First-principles data

| Compound | Symmetry | System | Functional | Remark | Result |
|---|---|---|---|---|---|
| tetragonal ScSrAs (100) surface | P4/nmm, tetragonal | 6.4 Å slab | r2SCAN | doubtful | E_vac − E_F 3.07 eV |
| Mg2WRh3 | P4/mmm | neutral O interstitial, 24-atom cell, from the pure elements | optB86b-vdW | doubtful: it includes the strain energy of another functional's geometry | E_form -2.24 eV |
| monoclinic ordered In0.6Ga0.4P (100) surface | C2, monoclinic | 4.5 Å slab | r2SCAN | doubtful: the gap is so narrow that the bands may be crossed or inverted | computed bandgap energy 0.13 eV |
| tetragonal ordered Rb0.5Na0.5MgBi | P4mm, tetragonal | - | B1WC | - | computed bandgap energy 0.80 eV |
| tetragonal In2AuNi2 (100) surface | P4/mbm, tetragonal | 3.4 Å slab | r2SCAN+rVV10 | - | E_vac − E_F 4.23 eV |
| Y2CuZnAs2O2 | P-4m2 | neutral Cu-on-Y antisite, 32-atom cell | r2SCAN-L | - | DOS near E_F (about ±0.4 eV) 0.338 states/eV per atom |
| monoclinic ordered Cs0.5Rb1.5CuAs | Pm, monoclinic | neutral Rb vacancy defect (next to 4 As, 2 Cs, 4 Cu and 5 Rb), 32-atom supercell | r2SCAN+D4 | - | computed widest gap in the density of states around E_F 1.184 eV; computed E_LUMO − E_HOMO 0.000 eV |
| NaBaAgSnSe4 | I-4 | - | mBEEF | - | harmonic mean of the directional hole effective masses 0.959 m_e |